trigonal AgScTe2 (P-3m1, no. 164)
functional: r²SCAN+rVV10
in-plane electron effective mass m*_ab: 0.47 m₀
electron effective mass along c: 0.89 m₀

tetragonal LaGdZn2As2O2 (P4mm, no. 99)
functional: DFT-r2SCAN
in-plane electron effective mass m*_ab: 0.20 m₀
electron effective mass along c: 1.3 m₀

monoclinic Ba2LaFeO5 (P21/c, no. 14)
functional: r²SCAN+U
effective electron mass in the b direction: 5.3 m₀
CB effective mass m_e* at 13° from the a* direction: 24 m₀
electron m* at 13° relative to the c axis: 42 m₀

trigonal RbInGa2Br8 (P-3, no. 147)
functional: r²SCAN+rVV10
in-plane electron effective mass m*_ab: 0.49 m₀
electron effective mass along c: 0.48 m₀

triclinic AuSnF6 (P-1, no. 2)
functional: r²SCAN+rVV10
electron effective mass at 12° from [10−1]: 22 m₀
electron effective mass at 6° from [111]: 42 m₀

orthorhombic CsAg2Br3 (Cmcm, no. 63)
functional: r²SCAN+rVV10
effective electron mass in the b direction: 0.33 m₀
conduction-band effective mass along a: 0.36 m₀
electron effective mass along c: 0.40 m₀

triclinic GaS2 (P-1, no. 2)
functional: r²SCAN+rVV10
conduction-band effective mass along a: 0.21 m₀
conduction-band effective mass at 36° to the b direction: 0.65 m₀
effective mass of electrons at an angle of 36° to the normal of the ab plane: 1.9 m₀

hexagonal LuInO3 (P63cm, no. 185)
functional: DFT-r2SCAN
in-plane electron effective mass m*_ab: 0.36 m₀
electron effective mass along c: 0.37 m₀

tetragonal Li2BeBr4 (I-42m, no. 121)
functional: r²SCAN+rVV10
in-plane electron effective mass m*_ab: 0.39 m₀
electron effective mass along c: 0.41 m₀

Am(OH)2Cl (P21/m)
functional: DFT-r2SCAN
effective electron mass in the b direction: 12 m₀

orthorhombic Na2SiN2 (Ibam, no. 72)
functional: DFT-r2SCAN
electron effective mass along c: 0.34 m₀
conduction-band effective mass along a: 0.40 m₀
effective electron mass in the b direction: 0.47 m₀

β-CeZnPO
functional: DFT-r2SCAN
in-plane electron effective mass m*_ab: 2.5 m₀